Simulation summary

quartz (silica) [P3_221], complex formed by a boron-for-silicon substitution and a germanium-for-silicon substitution, charge +1, spin 1, about C1 symmetry, nucleus: O with 2 Si at 1.59 to 1.63 Å, 2.6 Å from the atom with the most spin by DD-PBE0 on HSE06 geometries (remark: HSE06, which gave the structure, may spread the hole too far) => a_iso(¹⁷O) -2.79 MHz, ¹⁷O dipolar hyperfine coupling T (A∥ = a_iso + 2T) -3.58 MHz, nuclear quadrupole coupling constant of ¹⁷O -5.75 MHz, net unpaired spin inside the atomic Voronoi polyhedron 0.035 electrons
ZnO (zinc oxide), complex formed by an indium-for-zinc substitution and the zinc vacancy, charge 0, spin 1/2, about C1 symmetry, nucleus: O with 3 Zn at 2.00 to 2.01 Å, with the most spin by HSE06 => a_iso(¹⁷O) -55.5 MHz, ¹⁷O dipolar hyperfine coupling T (A∥ = a_iso + 2T) -126 MHz, nuclear quadrupole coupling constant of ¹⁷O -13.2 MHz, EFG asymmetry (V_xx − V_yy)/V_zz 0.02, net unpaired spin inside the atomic Voronoi polyhedron 0.863 electrons, site-projected net spin of s character (PAW sphere) 0.013 electrons
baddeleyite-type hafnium oxide, tungsten-for-hafnium substitution, charge -1, spin 3/2, about C1 symmetry, nucleus: O with 3 Hf at 2.07 to 2.13 Å and 1 W at 2.72 Å, 2.72 Å from the atom with the most spin by PBEsol on HSE06 geometries => a_iso(¹⁷O) -13.9 MHz, ¹⁷O dipolar hyperfine coupling T (A∥ = a_iso + 2T) -1.76 MHz, nuclear quadrupole coupling constant of ¹⁷O 1.33 MHz, net unpaired spin inside the atomic Voronoi polyhedron 0.065 electrons
ordered Hf0.5Zr0.5O2 [Pc], complex formed by a carbon-for-oxygen substitution and hydrogen at an interstitial site, polar orthorhombic phase, Hf and Zr in alternate (001) planes, charge 0, spin 1/2, on the O site with 2 Hf and 1 Zr at a mean 2.11 Å, about C1 symmetry, nucleus: O with 2 Hf at 2.05 to 2.16 Å and 1 Zr at 2.15 Å, 2.83 Å from the atom with the most spin by r²SCAN on HSE06 geometries (remark: this charge is never the stable one; in a test radical the isotropic part was over 25% off the all-electron value) => a_iso(¹⁷O) -6.43 MHz, ¹⁷O dipolar hyperfine coupling T (A∥ = a_iso + 2T) -3.51 MHz
α-quartz GeO2 [P3121], B on Ge's site, charge +1, spin 1, about C1 symmetry, nucleus: O with 2 Ge at 1.73 to 1.75 Å, 4.74 Å from the atom with the most spin by DD-PBE0 on HSE06 geometries (remark: a lower, rearranged state exists) => a_iso(¹⁷O) 0.39 MHz, ¹⁷O dipolar hyperfine coupling T (A∥ = a_iso + 2T) -2.73 MHz, nuclear quadrupole coupling constant of ¹⁷O -8.18 MHz, net unpaired spin inside the atomic Voronoi polyhedron 0.028 electrons
alpha-alumina [R-3c], nitrogen at an interstitial site, charge 0, spin 1/2, about C1 symmetry, nucleus: O with 1 N at 1.31 Å and 1 Al at 1.72 Å, 1.31 Å from the atom with the most spin by PBEsol on HSE06 geometries => a_iso(¹⁷O) -19.5 MHz, ¹⁷O dipolar hyperfine coupling T (A∥ = a_iso + 2T) -63.8 MHz, nuclear quadrupole coupling constant of ¹⁷O 10.4 MHz, net unpaired spin inside the atomic Voronoi polyhedron 0.355 electrons
bixbyite indium oxide, calcium-for-indium substitution, charge +1, spin 1, on the In site with 6 O at a mean 2.18 Å, about Ci symmetry, nucleus: O with 4 In at 2.14 to 2.32 Å, 2.68 Å from the atom with the most spin, mean of 2 alike by HSE06 (remark: a lower, rearranged state exists) => a_iso(¹⁷O) -7.87 MHz, ¹⁷O dipolar hyperfine coupling T (A∥ = a_iso + 2T) -10.3 MHz, nuclear quadrupole coupling constant of ¹⁷O -1.85 MHz, EFG asymmetry (V_xx − V_yy)/V_zz 0.40, net unpaired spin inside the atomic Voronoi polyhedron 0.119 electrons, site-projected net spin of s character (PAW sphere) 0.003 electrons
rutile tin dioxide, complex formed by a nitrogen-for-oxygen substitution and the oxygen vacancy, charge +2, spin 1/2, about C2v symmetry, nucleus: O with 3 Sn at 2.04 to 2.11 Å, 2.85 Å from the atom with the most spin, mean of 4 alike by PBEsol on HSE06 geometries => a_iso(¹⁷O) 0.22 MHz, ¹⁷O dipolar hyperfine coupling T (A∥ = a_iso + 2T) -4.96 MHz, nuclear quadrupole coupling constant of ¹⁷O 6.26 MHz, net unpaired spin inside the atomic Voronoi polyhedron 0.026 electrons
diamond cubic Si [Fd-3m], S on Si's site next to interstitial O, charge +1, spin 1/2, about C1 symmetry, nucleus: O with 2 Si at 1.60 to 1.64 Å, part of the defect, 3.88 Å from the atom with the most spin by DD-PBE0 on HSE06 geometries => a_iso(¹⁷O) -0.51 MHz, ¹⁷O dipolar hyperfine coupling T (A∥ = a_iso + 2T) -0.56 MHz, nuclear quadrupole coupling constant of ¹⁷O -5.02 MHz, net unpaired spin inside the atomic Voronoi polyhedron 0.005 electrons
InGaZnO4 (IGZO) [P2/m], complex formed by a hafnium-for-indium substitution and an oxygen self-interstitial, Ga and Zn ordered in rows, charge +2, spin 1/2, on the In site with 6 O at a mean 2.19 Å, about Cs symmetry, nucleus: O with 1 O at 1.32 Å and 2 In at 2.26 to 2.27 Å, part of the defect, 1.32 Å from the atom with the most spin by HSE06 => a_iso(¹⁷O) -31.9 MHz, ¹⁷O dipolar hyperfine coupling T (A∥ = a_iso + 2T) -70.2 MHz, nuclear quadrupole coupling constant of ¹⁷O 15.4 MHz, EFG asymmetry (V_xx − V_yy)/V_zz 0.85, net unpaired spin inside the atomic Voronoi polyhedron 0.385 electrons, site-projected net spin of s character (PAW sphere) 0.006 electrons
m-zirconia, germanium-for-zirconium substitution, charge -1, spin 1/2, about C1 symmetry, nucleus: O with 3 Zr at 2.10 to 2.17 Å, 2.57 Å from the atom with the most spin by r²SCAN on HSE06 geometries (remark: this charge is never the stable one; in a test radical the isotropic part was over 25% off the all-electron value) => a_iso(¹⁷O) -60.0 MHz, ¹⁷O dipolar hyperfine coupling T (A∥ = a_iso + 2T) -9.66 MHz
tetragonal strontium titanate [I4/mcm], oxygen–titanium divacancy, charge -1, spin 1/2, on the O site with 4 Sr and 2 Ti at a mean 2.49 Å, about C1 symmetry, nucleus: O with 2 Ti at 1.89 to 2.05 Å and 2 Sr at 2.73 Å, 5.04 Å from the atom with the most spin by PBEsol on HSE06 geometries (remark: this charge is never the stable one; some of the distortion may be the host's own) => a_iso(¹⁷O) -3.56 MHz, ¹⁷O dipolar hyperfine coupling T (A∥ = a_iso + 2T) -6.52 MHz, nuclear quadrupole coupling constant of ¹⁷O -0.85 MHz, net unpaired spin inside the atomic Voronoi polyhedron 0.042 electrons